{"formula": "the gas-phase reaction Al(N(CH3)2)2(dmap) → Al(N(CH3)2)(dmap) + N(CH3)2", "case": "dmap: 1-dimethylamino-2-propoxide", "xc": "optB88-vdW//PBE0-D3(BJ)", "remark": "not checked against measurements", "ΔH_rxn at 298 K [kJ mol⁻¹]": 371.4}
{"formula": "substrate-free 1L black phosphorus (phosphorene) with one adsorbed P atom", "xc": "r2SCAN+rVV10 + spin-orbit coupling", "remark": "such values missed their lab check", "E(+1/0) - E_VBM [eV]": 0.23, "E_CBM - E(+1/0) [eV]": 0.80, "(+1/0) transition level referenced to vacuum [eV]": -4.96, "E(0/-1) - E_VBM [eV]": 0.98, "E_CBM - E(0/-1) [eV]": 0.05, "(0/-1) transition level referenced to vacuum [eV]": -4.21}
{"formula": "4H-SiC:B (P63mc, 0.781% of C sites, [B] = 3.8×10²⁰ cm⁻³)", "case": "ordered neutral k-site dopants, 4 Si neighbors, undoped-host lattice (r2SCAN), site sym. 3m, w/o SOC", "xc": "LAK on r2SCAN geometries", "remark": "not checked against measurements; another form is close in energy, and other methods may prefer it; its carriers are neither clearly free nor bound; the valence band edge is ill-defined", "doping-induced energy shift of the lowest VBM sublevel, majority spin [eV]": -0.093, "spectral weight of the lowest level of the split valence band edge (majority spin) [%]": 42, "energy of the second-lowest majority-spin VBM-derived level relative to the undoped VBM [eV]": 0.155, "majority-spin spectral weight carried by the second-lowest level arising from the splitting of the valence band maximum (VBM) [%]": 53}
{"formula": "antipolar orthorhombic (Pbca) ZrO2 with La on 18.8% of the cation sites and compensating vacancies on 4.69% of the O sites", "case": "stress-free, one quasi-random Zr26La6O61 cell", "xc": "r2SCAN+rVV10", "remark": "not checked against measurements", "ΔE relative to the monoclinic phase [meV per formula unit]": -24.2}
{"formula": "platinum", "sg": "Fm-3m, no. 225", "case": "F at a vacancy trap site, vacancy creation plus F insertion beside 12 Pt, HF dissociating to supply F and give off H2", "xc": "PBEsol on rescaled r2SCAN geometries", "remark": "not checked against measurements; run without spin, though r2SCAN would give the crystal moments", "solution energy E_sol excluding zero-point energy [eV]": 3.41, "energy of solution corrected for zero-point vibrations using r2SCAN frequencies [eV]": 3.32}
{"formula": "adsorbed MoF on Si-terminated Mo5Si3(110)", "xc": "r2SCAN+rVV10//rev-vdW-DF2", "remark": "the same calculation in rev-vdW-DF2 missed its lab check", "formation energy relative to Mo(s), HF(g) and H2(g) [eV]": -0.50}
{"formula": "N dopant at the O site of amorphous In-Zn-O with cation ratio In:Zn = 5:1", "case": "O site, d(Zn–O) = 1.86, 1.98 Å and d(In–O) = 2.04 Å in the defect-free cell", "xc": "DD-PBE0", "remark": "a learned potential made the glass; not checked against measurements, and a related check on crystals missed; a single hole may be bound too weakly; one site in one model", "E_CBM - E(+1/0) [eV]": 0.66, "E_CBM - E(0/-1) [eV]": -0.12, "E(+1/0) - E_VBM [eV]": 1.88, "E(0/-1) - E_VBM [eV]": 2.66}
{"formula": "HfZrO4", "sg": "P21", "case": "F on O's site, an ordered alloy, on the 2a site with 2 Zr + 1 Hf + 1 O neighbours at a mean 2.21 Å", "xc": "DD-RSH-CAM", "nearest-neighbor F-Zr distance (charge state +1) [Å]": 2.15, "displacement of F from the lattice site in charge state +1 [Å]": 0.05, "nearest-neighbor F-Zr distance (charge state 0) [Å]": 2.20, "displacement of F from the lattice site in charge state 0 [Å]": 0.02, "nearest-neighbor F-Zr distance (charge state -1) [Å]": 2.16, "displacement of F from the lattice site in charge state -1 [Å]": 0.55}